Calculated properties

r2SCAN run on MgIrGe (Pnma), neutral Mg vacancy, Mg-rich finished: energy of formation = 1.76 eV